Computed values

rMS-RPBEl run on Sc2Cu2Sn in Cmmm, #65 finished: average DOS within approximately ±0.2 eV of the Fermi level = 0.732 states/eV per atom
rMS-RPBEl run on SrPt2SnAs(010) slab in P21/m, #11, 8.9 Å thick film finished: average DOS within approximately ±0.2 eV of the Fermi level = 0.496 states/eV per atom
r2SCAN+SOC run on Ca3Pd2Au(010) slab in Cmmm, #65, 7.4 Å thick film finished: average DOS within approximately ±0.2 eV of the Fermi level = 0.426 states/eV per atom
mTASK run on Ru2Co3Al5 in P4/mmm, #123 finished: average DOS within approximately ±0.2 eV of the Fermi level = 0.340 states/eV per atom
r2SCAN+rVV10 run on Zr2Ti3Ni2(110) slab in C2/m, #12, 14.3 Å thick film finished: average DOS within approximately ±0.2 eV of the Fermi level = 1.085 states/eV per atom
HSE06 hybrid DFT run on CaIr2In7(100) slab in I4/mmm, #139, 4.6 Å thick film finished: average DOS within approximately ±0.2 eV of the Fermi level = 0.586 states/eV per atom
r2SCAN meta-GGA run on L12 titanium trialuminide(111) slab, 4.6 Å thick film finished: average DOS within approximately ±0.2 eV of the Fermi level = 0.631 states/eV per atom
GGA-PBEsol run on TiHg, film, in (101) orientation,, ca. 14 Å thick (remark: doubtful) finished: average DOS within approximately ±0.2 eV of the Fermi level = 1.127 states/eV per atom, degree of spin polarisation around EF = 4.43 %, maximum spin magnetic moment on a single atom = 0.946 μ_B
WC run on ZrIn3, (100) film, about 11 Å thick, with Pb for the outermost In finished: average DOS within approximately ±0.2 eV of the Fermi level = 0.515 states/eV per atom
GGA-PBEsol run on ScPd7Ge2 in I4/mmm, (100) surface, 6.0 Å film finished: average DOS within approximately ±0.2 eV of the Fermi level = 0.421 states/eV per atom
WC run on AgCrTe2 in R-3m, #166 finished: average DOS within approximately ±0.2 eV of the Fermi level = 0.157 states/eV per atom, Fermi velocity averaged over the Fermi surface = 3.287 10⁵ m/s, degree of spin polarisation around EF = 78.18 %, maximum spin magnetic moment on a single atom = 3.113 μ_B
GGA-PBEsol run on ordered Ba0.8Sr0.2Au(110) slab in P4/mmm, #123, 8.3 Å thick film finished: average DOS within approximately ±0.2 eV of the Fermi level = 0.839 states/eV per atom
HISS run on Ta2BSe2 in R-3m, #166, atomically thin sheet, 2 layers thick finished: average DOS within approximately ±0.2 eV of the Fermi level = 0.234 states/eV per atom
DFT-LDA run on ZrBi(001) slab in P4/nmm, #129, 18.8 Å thick film finished: average DOS within approximately ±0.2 eV of the Fermi level = 0.602 states/eV per atom
r2SCAN+D3(BJ)-ATM run on CaZnSn in F-43m, #216 finished: average DOS within approximately ±0.2 eV of the Fermi level = 0.109 states/eV per atom
HSEsol run on Nb8Fe(001) slab in Fmmm, #69, 13.6 Å thick film finished: average DOS within approximately ±0.2 eV of the Fermi level = 0.850 states/eV per atom
r2SCAN meta-GGA run on rhodium monogermanide(001) slab in Pnma, #62, 9.7 Å thick film finished: average DOS within approximately ±0.2 eV of the Fermi level = 0.519 states/eV per atom
SG4 run on VNi2Al in P4/mmm, #123 finished: average DOS within approximately ±0.2 eV of the Fermi level = 0.934 states/eV per atom, Fermi velocity averaged over the Fermi surface = 3.205 10⁵ m/s
GGA-PBEsol run on V5S4 in I4/m, #87 finished: average DOS within approximately ±0.2 eV of the Fermi level = 0.617 states/eV per atom
HSE06 hybrid DFT run on Y5PdCu4 in P4/mmm, #123 finished: average DOS within approximately ±0.2 eV of the Fermi level = 0.508 states/eV per atom
GGA-PBEsol run on Co3Ni2(10-11) slab in R-3m, #166, 6.3 Å thick film finished: average DOS within approximately ±0.2 eV of the Fermi level = 1.323 states/eV per atom, degree of spin polarisation around EF = -76.50 %, maximum spin magnetic moment on a single atom = 1.873 μ_B
GGA-PBEsol run on Sc5Pt4Sn(101) slab in P4/mmm, #123, 12.8 Å thick film (remark: doubtful) finished: average DOS within approximately ±0.2 eV of the Fermi level = 0.719 states/eV per atom
DFT-LDA run on NbSiSe in P4/nmm, sheet, 3 layers finished: average DOS within approximately ±0.2 eV of the Fermi level = 0.445 states/eV per atom
HSE06 hybrid DFT run on ScTi4In5(110) slab in P4/mmm, #123, 8.5 Å thick film finished: average DOS within approximately ±0.2 eV of the Fermi level = 0.322 states/eV per atom